DFT results

At the vdW-DF2 level, hexagonal close-packed Sr shows a DOS near E_F (about ±0.2 eV) of 1.510 states/eV per atom, an average band velocity magnitude at E_F of 2.136 10⁵ m/s and a ΔE vs. FCC of 1.86 meV/atom.

At the hybrid DFT (HSE06) level, CaCs2Te2 (No. 72) shows a theoretical bandgap of 2.96 eV.

At the rVV10 level, HfTi2S6 (R-3) shows a heat of formation of -1.52 eV atom⁻¹.

At the EAM (force field) level, AuPdZr2 (No. 123) shows a C44 of 51.02 GPa, a ν_VRH of 0.421, a longitudinal sound velocity v_l (polycrystalline) of 4.163 km/s, a polycrystalline shear wave velocity of 1.537 km/s and a θ_D from elastic constants of 190.2 K.

At the PET-MAD-S 1.6 (machine-learned potential) level, GaMg4Sn (No. 123) shows a lowest Γ-point phonon frequency excluding acoustic modes (imaginary reported as negative) of 97.31 cm⁻¹.

At the DFT (r2SCAN) level, NiRu2Sc3 (No. 123) shows a DOS near E_F (about ±0.4 eV) of 0.504 states/eV per atom.

According to SevenNet-l3i5 (machine-learned potential), Se3SiZn (No. 148) has a bulk modulus B of 22 GPa.

According to DFT (PBEsol), InTaSe4 (P2/c) has a heat of formation of -0.49 eV atom⁻¹.

According to DFT (r2SCAN), GeLi2MgS3Se (No. 1) has a maximum phonon frequency at Γ (simulation cell) of 383.9 cm⁻¹ and an energy of mixing ΔE_mix (reference states: Li2MgGeS4 and Li2MgGeSe4, both in space group I-4) of 3.111 meV/atom.

According to revTPSS, MnZn2CoSe4 (P-42m) has a net magnetic moment μ of 1.00 μB per atom.

At the DFT (PBEsol) level, Al6Cu2Pt3Rh (No. 107) (biaxially strained by -1% in the (001) plane) shows a DOS near E_F (about ±0.4 eV) of 0.348 states/eV per atom, an E_strained − E_unstrained of 1.529 meV/atom and a mean biaxial stress (tension positive) of -1.648 GPa.

At the MACE-MPA-0 (machine-learned potential) level, Ba2CdO3 (C2/c) shows a heat of formation of -2.14 eV atom⁻¹.

According to hybrid DFT (HSE06), NbO6ScSr2 (No. 12) has a theoretical bandgap of 4.55 eV.

According to DFT (r2SCAN), MgSnZr4 (No. 97) has a heat of formation of -0.18 eV atom⁻¹.

According to DFT (r2SCAN), F3Na3O3W (No. 146) has a cell volume per atom of 13.2 A^3/atom.

At the PET-MAD-S 1.6 (machine-learned potential) level, KRb3S2 (No. 115) shows a cell volume per atom of 37.6 A^3/atom.

According to DFT (r2SCAN), LiRbTe2Zn (No. 156) has an electron effective mass m* of 0.16 mₑ.

At the HSE03 level, In3Rh2 (No. 164) (under 8 GPa pressure) shows a theoretical bandgap of 0.00 eV.

At the HSE03 level, AlN3Y2 (No. 164) shows a theoretical bandgap of 1.24 eV.

At the PET-MAD-S 1.6 (machine-learned potential) level, CuV2 (No. 69) shows a G_VRH of 48.95 GPa, an isotropic Young's modulus in the Voigt–Reuss–Hill (VRH) scheme of 133.4 GPa, a ν_VRH of 0.363, a longitudinal sound velocity v_l (polycrystalline) of 5.601 km/s, a polycrystalline shear wave velocity of 2.597 km/s and a θ_D from elastic constants of 374.1 K.

At the hybrid DFT (HSE06) level, AlNZr2 (No. 166) (in the unit cell of Zr2InN) shows a lowest Γ-point phonon frequency excluding acoustic modes (imaginary reported as negative) of 129.6 cm⁻¹.

At the PBEsol+DMFT level, CrIrTe (Cmcm) shows a largest lasting magnetic moment of any d shell in the paramagnetic regime of 0.241 Bohr magnetons, a largest instantaneous d-shell magnetic moment of 2.007 Bohr magnetons and a mass enhancement m*/m of 1.249.

At the DFT (r2SCAN) level, AlCaGaS2Se2 (No. 4) shows a cell volume per atom of 24.5 A^3/atom.

At the PET-MAD-S 1.6 (machine-learned potential) level, Cd5SSe3Te (No. 160) shows a cell volume per atom of 29.3 A^3/atom.

At the DFT (r2SCAN) level, Cu2Ge4VZr (No. 99) (in the unit cell of NbVCu2Ge4) shows a theoretical bandgap of 0.00 eV.

At the rev-vdW-DF2 level, Ge4SiSn3 (No. 38) shows a DOS near E_F (about ±0.2 eV) of 0.100 states/eV per atom.

At the PET-OMat-S (machine-learned potential) level, PbSi2Sn3 (No. 44) (biaxially strained by +1.2% in the (100) plane) shows a lowest Γ-point phonon frequency excluding acoustic modes (imaginary reported as negative) of 33.83 cm⁻¹.

At the DFT (r2SCAN) level, Lu4S (R-3m) shows a density ρ of 9.280 g cm⁻³, an average nearest-neighbor distance ⟨d_NN⟩ of 3.000 Å, a unit-cell parameter a of 3.576 Å, a cell length c of 35.48 Å and a Lu-site bond distance averaged over the first neighbor shell of 3.359 Å.

At the DFT (LDA) level, AlGaIn2P4 (No. 6) (uniaxial [010] strain of -3%) shows an E_strained − E_unstrained of 7.211 meV/atom and a σ (uniaxial, tension positive) of -3.489 GPa.

According to PET-MAD-S 1.6 (machine-learned potential), BaCuScSe3 (No. 63) has a bulk modulus B of 52 GPa.

At the vdW-DF3-opt2 level, InPd (No. 198) shows a cell volume per atom of 17.9 A^3/atom.

At the HSE06+BSE level, Br4CdZn (No. 17) shows a n at 589 nm including e–h interaction of 2.053.